DFT results

| Formula | Space group | System | experimental value | Theory | Result |
|---|---|---|---|---|---|
| tetragonal thorium telluride Th2Te | P4/nmm, no. 129 | - | - | r²SCAN+rVV10 | B_0 81 GPa |
| Tl2Ti2F9 | P1 | - | - | r²SCAN+U | V/N 16.6 Å³ per atom |
| orthorhombic Mn3SeS2 | Immm, no. 71 | - | - | DFT-HSE06 | formation enthalpy -1.11 eV per atom |
| CsZrF5 | P4/mmm | - | - | DFT-r2SCAN | V/N 21.9 Å³ per atom |
| tetragonal cesium silver fluoride CsAgF3 | I4/mcm, no. 140 | - | - | r²SCAN+rVV10 | B_0 52 GPa |
| orthorhombic vanadium fluoride VF3 | Imma, no. 74 | - | VF3 (R-3c): cohesive energy = 5.09 eV per atom (heats of formation); VF3 (hexagonal, R-3c): density = 3.363 g/cm³ | DFT-r2SCAN | D_calc 3.11 g/cm3; decomposition energy (negative if stable) 49 meV per atom; cohesive energy (E_coh) 5.06 eV per atom |
| Pd(BF4)F | P21 | - | - | DFT-r2SCAN | theoretical smallest direct band-gap energy E_g,dir 1.80 eV |
| cubic magnesium sulfide MgS | Pm-3n, no. 223 | - | MgS (Fm-3m): density = 2.66 g/cm³ (calculated from X-ray cell) | DFT-r2SCAN | D_calc 1.68 g/cm3; decomposition energy (negative if stable) 123 meV per atom |
| hexagonal La-Y-Pd compound La6YPd3 | P63mc, no. 186 | - | - | DFT-PBE | D_calc 6.78 g/cm3; decomposition energy (negative if stable) 1 meV per atom; cohesive energy (E_coh) 4.60 eV per atom; N(E_F) 1.23 per eV per atom |
| OH2I2Cl | C2 | no spin | - | r²SCAN+D4 | formation enthalpy -0.57 eV per atom |
| NbHS2 | P63/mmc | - | - | r²SCAN+rVV10 | formation enthalpy -1.00 eV per atom |
| monoclinic CsNO2 | P21, no. 4 | - | - | r²SCAN+rVV10 | shear modulus 9 GPa; Young modulus 23 GPa |
| hexagonal molybdenum nickel silicide MoNiSi | P-62m, no. 189 | - | - | DFT-r2SCAN | B_0 246 GPa |
| orthorhombic lead palladium oxide PbPdO2 | Imma, no. 74 | - | - | DFT-r2SCAN | D_calc 9.43 g/cm3; decomposition energy (negative if stable) -15 meV per atom; cohesive energy (E_coh) 4.08 eV per atom; N(E_F) 0.01 per eV per atom |
| Ba2LuNbO6 | Fm-3m | - | - | an optimally tuned hybrid with spin-orbit coupling | theoretical band gap 5.01 eV |
| hexagonal WSi2N4 | P-6m2, no. 187 | - | - | DFT-r2SCAN | theoretical smallest direct band-gap energy E_g,dir 2.55 eV |